{"formula": "reaction Mo((CH3)3CNH)((CH3)3CN)N* → Mo((CH3)3CN)2N* + H* on Mo/N-terminated β-Mo2N(001)", "xc": "rev-vdW-DF2", "remark": "this method missed its lab check; the program warned about an electronic state; the barrier may be far too high, as the path may not begin at the reactant's lowest pose", "activation barrier from the adsorbed reactant [eV]": 1.21}
{"formula": "monoclinic gallium(III) oxide", "case": "defect pair of a vacant Ga site and a substitutional Zr impurity at the Ga site, on two Ga sites with 4 and 6 O neighbours (mean bond lengths 1.84 and 2.00 Å, respectively), total moment 1 μB at q = -1 and 0 μB at q = -2, metastable geometry at q = -1 and -2", "xc": "r2SCAN", "remark": "one charge is never the lowest (negative U); such barriers missed their lab check, and real ones can be far lower", "classical capture barrier from the configuration-coordinate curves (electron capture at charge -1) [eV]": 0.08, "Marcus capture barrier (electron capture at charge -1) [eV]": 0.16}
{"formula": "inward diffusive transport of nitrogen at the stepped (10-15)-oriented Ru surface", "case": "9.9 nitrogen adatoms per square nanometer (10 per cell), all left on the surface but the most weakly bound, which moves from its best surface site to its best buried site no deeper than 2.15 Å", "xc": "BEEF-vdW + harmonic transition-state theory on rescaled rev-vdW-DF2 geometries and vibrations", "remark": "not checked against measurements; metastable, as a structure with two adatoms bonded lies lower; rough, as the saddle is mainly a motion of other atoms; the saddle leads to a state with another adatom moved", "log10 of the rate constant in s⁻¹ (200 °C)": -3.0, "log10 of the rate constant in s⁻¹ (300 °C)": -0.2, "log10 of the rate constant in s⁻¹ (400 °C)": 1.8}
{"formula": "cyclo[CH(SiH2)CHCHCHCH]* + * → cyclo[CH(SiH)CHCHCHCH]* + H* on Si/Ti-terminated TiSi2(131) in the C54 structure, Miller indices referred to axes with a < b < c", "xc": "harmonic transition-state theory on r2SCAN+rVV10//rev-vdW-DF2", "remark": "the same calculation in rev-vdW-DF2 missed its lab check on barriers", "log10 of the backward rate constant in s⁻¹ (300 °C, per site at unit coverages)": 6.4}